Calculated properties

Calculations on a neutral Pt-site vacancy (site 1 of 3) in Ba2Pt5Ga4 (Fmmm) (33-atom host supercell) with r²SCAN yield a density of states within about 0.4 eV of the Fermi energy of 0.381 states/eV per atom.
With vdW-DF-cx, we obtain for Pt substituting for Cu (site 2 of 2) in Cu3SbSe4 (I-42m) (1 in 12) a density of states within about 0.4 eV of the Fermi energy of 0.440 states/eV per atom.
Calculations on MgPd7As2Te2 (I4/mmm) with TM yield a density of states within about 0.4 eV of the Fermi energy of 0.414 states/eV per atom.
With PBEsol, we obtain for a neutral O interstitial defect in W2MnB2 (P4/mbm) (30-atom host supercell) (remark: not the ground state; doubtful: the cells may be in different spin or electronic states, so their differences needn't come from the stated change) a density of states within about 0.4 eV of the Fermi energy of 0.505 states/eV per atom, a spin polarisation in the vicinity of the Fermi level of 6.76 % and a total spin moment ms of the cell of 5.7 μ_B.
Calculations on MgLa2Cu2 (P4/mbm) with r²SCAN yield a density of states within about 0.4 eV of the Fermi energy of 0.816 states/eV per atom.
Calculations on Mg7CuPb4 (Imm2) (middle dopant pair) with PBEsol yield a density of states within about 0.4 eV of the Fermi energy of 0.232 states/eV per atom and a pair interaction energy E_int (negative values indicate attraction) of 0.069 eV.
With r²SCAN+rVV10, we obtain for a neutral Fe-on-Pd antisite (next to 4 Fe, 3 Ni, 3 Pd and 2 Pt) in Fe3PtPd3Ni5 (Pm) (24-atom cell) a density of states within about 0.4 eV of the Fermi energy of 0.632 states/eV per atom, a spin polarisation in the vicinity of the Fermi level of -55.40 %, a total spin moment ms of the cell of 32.75 μ_B and a maximum spin magnetic moment on a single atom of 3.376 μ_B.
With r²SCAN, we obtain for S substituting for C in rhombohedral Ni3C (1 out of 8) a density of states within about 0.4 eV of the Fermi energy of 0.579 states/eV per atom.
Calculations on a neutral Al-site vacancy (site 3 of 3) in Ni6GaAl5 (Cmmm) (36-atom host supercell) with r²SCAN yield a density of states within about 0.4 eV of the Fermi energy of 0.491 states/eV per atom.
Calculations on SnSi3C (C2/m) with BLYP yield a density of states within about 0.4 eV of the Fermi energy of 0.295 states/eV per atom.
With r²SCAN, we obtain for a neutral Zn-on-Al antisite defect in LaPd4ZnAl2 (R-3m) (32-atom host supercell) a density of states within about 0.4 eV of the Fermi energy of 0.436 states/eV per atom.
Calculations on In substituting for Zn in Sc3Co2Zn3 (P31m) (1 out of 9) with r²SCAN yield a density of states within about 0.4 eV of the Fermi energy of 0.774 states/eV per atom.
With r²SCAN, we obtain for a neutral Cu-site vacancy (site 5 of 5) in SrMgCu10 (Pmmm) (24-atom host supercell) a density of states within about 0.4 eV of the Fermi energy of 0.321 states/eV per atom.
Calculations on a neutral Zn-site vacancy in Zr3Pd2Zn (P4mm) (24-atom host supercell) with HSE06 yield a density of states within about 0.4 eV of the Fermi energy of 0.648 states/eV per atom.
Calculations on Sr3Au4Cu2 (C2/m) with BEEF-vdW yield a density of states within about 0.4 eV of the Fermi energy of 0.381 states/eV per atom.
Calculations on Mg2Pt4AlSi3 (P-4m2) with HSE06 yield a density of states within about 0.4 eV of the Fermi energy of 0.338 states/eV per atom.